Calculated properties

| crystal | symmetry | theory | result |
|---|---|---|---|
| Ag4ZnPd3O8 | C2/m | DFT (r2SCAN) | average QTAIM atomic volume of Ag 19.3 Å^3; average QTAIM atomic volume of Zn 8.9 Å^3; average QTAIM atomic volume of Pd 11.8 Å^3; average QTAIM atomic volume of O 10.9 Å^3 |
| ZrSc2As2 | #127 | DFT (r2SCAN) | average QTAIM atomic volume of Sc 11.9 Å^3; average QTAIM atomic volume of Zr 21.1 Å^3; average QTAIM atomic volume of As 26.8 Å^3 |
| IrCoTa | #194 | DFT (r2SCAN) | average QTAIM atomic volume of Ta 12.1 Å^3; average QTAIM atomic volume of Co 11.5 Å^3; average QTAIM atomic volume of Ir 18.1 Å^3 |
| GdY2Mg3ZnGa2 | Amm2 | DFT (r2SCAN) | average QTAIM atomic volume of Gd 21.1 Å^3; average QTAIM atomic volume of Y 18.4 Å^3; average QTAIM atomic volume of Mg 8.6 Å^3; average QTAIM atomic volume of Zn 42.8 Å^3; average QTAIM atomic volume of Ga 38.5 Å^3 |
| GaZn4Cu | #140 | DFT (r2SCAN) | average QTAIM atomic volume of Cu 13.5 Å^3; average QTAIM atomic volume of Zn 15.1 Å^3; average QTAIM atomic volume of Ga 15.9 Å^3 |
| CoNiAl2 | P4/mmm | DFT (r2SCAN) | average QTAIM atomic volume of Co 18.1 Å^3; average QTAIM atomic volume of Ni 17.6 Å^3; average QTAIM atomic volume of Al 5.5 Å^3 |
| Fr2KInCl6 | Fm-3m | r²SCAN+rVV10 | average QTAIM atomic volume of Fr 44.6 Å^3; average QTAIM atomic volume of K 19.0 Å^3; average QTAIM atomic volume of In 13.2 Å^3; average QTAIM atomic volume of Cl 33.8 Å^3 |
| RbPb2F7 | Cmmm | DFT (r2SCAN) | average QTAIM atomic volume of Rb 28.1 Å^3; average QTAIM atomic volume of Pb 16.0 Å^3; average QTAIM atomic volume of F 16.6 Å^3 |
| Pt3MgLa2Si4 | #115 | DFT (r2SCAN) | average QTAIM atomic volume of La 20.7 Å^3; average QTAIM atomic volume of Mg 5.8 Å^3; average QTAIM atomic volume of Pt 25.2 Å^3; average QTAIM atomic volume of Si 16.3 Å^3 |
| Al8PdY2 | #123 | DFT (r2SCAN) | average QTAIM atomic volume of Y 15.6 Å^3; average QTAIM atomic volume of Pd 34.4 Å^3; average QTAIM atomic volume of Al 17.3 Å^3 |
| YSbOSe2 | #129 | r²SCAN+rVV10 | average QTAIM atomic volume of Y 13.9 Å^3; average QTAIM atomic volume of Sb 22.5 Å^3; average QTAIM atomic volume of O 12.8 Å^3; average QTAIM atomic volume of Se 31.2 Å^3 |
| K2PaBr6 | P21/c | r²SCAN+rVV10 | average QTAIM atomic volume of K 21.9 Å^3; average QTAIM atomic volume of Pa 20.5 Å^3; average QTAIM atomic volume of Br 41.4 Å^3 |
| Fe6Y2Ge3 | #189 | DFT (r2SCAN) | average QTAIM atomic volume of Y 15.1 Å^3; average QTAIM atomic volume of Fe 13.8 Å^3; average QTAIM atomic volume of Ge 21.5 Å^3 |
| RhLi4H5 | #139 | DFT (r2SCAN) | average QTAIM atomic volume of Li 3.4 Å^3; average QTAIM atomic volume of Rh 21.5 Å^3; average QTAIM atomic volume of H 9.5 Å^3 |
| Al3NiY3Ge2 | #189 | DFT (r2SCAN) | average QTAIM atomic volume of Y 15.7 Å^3; average QTAIM atomic volume of Ni 23.7 Å^3; average QTAIM atomic volume of Al 14.5 Å^3; average QTAIM atomic volume of Ge 29.6 Å^3 |
| Ag2BiO3 | Pnna | DFT (r2SCAN) | average QTAIM atomic volume of Ag 19.0 Å^3; average QTAIM atomic volume of Bi 15.4 Å^3; average QTAIM atomic volume of O 12.7 Å^3 |
| BaCoNiGe2 | I-4m2 | DFT (r2SCAN) | average QTAIM atomic volume of Ba 26.3 Å^3; average QTAIM atomic volume of Co 14.8 Å^3; average QTAIM atomic volume of Ni 15.1 Å^3; average QTAIM atomic volume of Ge 22.6 Å^3 |
| Ga4Zn4Sc3 | #71 | DFT (r2SCAN) | average QTAIM atomic volume of Sc 12.1 Å^3; average QTAIM atomic volume of Zn 17.1 Å^3; average QTAIM atomic volume of Ga 20.4 Å^3 |
| PtCo5Se12 | #12 | r²SCAN+rVV10 | average QTAIM atomic volume of Co 10.1 Å^3; average QTAIM atomic volume of Pt 17.3 Å^3; average QTAIM atomic volume of Se 22.4 Å^3 |
| Mo3V13 | #38 | DFT (r2SCAN) | average QTAIM atomic volume of V 12.5 Å^3; average QTAIM atomic volume of Mo 19.1 Å^3 |
| Ga3Co5Mn2 | #166 | DFT (r2SCAN) | average QTAIM atomic volume of Mn 10.4 Å^3; average QTAIM atomic volume of Co 12.1 Å^3; average QTAIM atomic volume of Ga 11.6 Å^3 |
| ZnMgSr3 | #63 | DFT (r2SCAN) | average QTAIM atomic volume of Sr 29.1 Å^3; average QTAIM atomic volume of Mg 50.6 Å^3; average QTAIM atomic volume of Zn 49.6 Å^3 |
| Ga2AuNi2 | #127 | DFT (r2SCAN) | average QTAIM atomic volume of Ni 12.0 Å^3; average QTAIM atomic volume of Au 18.5 Å^3; average QTAIM atomic volume of Ga 12.0 Å^3 |
| Zn3AuTi2 | #69 | DFT (r2SCAN) | average QTAIM atomic volume of Ti 11.5 Å^3; average QTAIM atomic volume of Au 23.3 Å^3; average QTAIM atomic volume of Zn 15.6 Å^3 |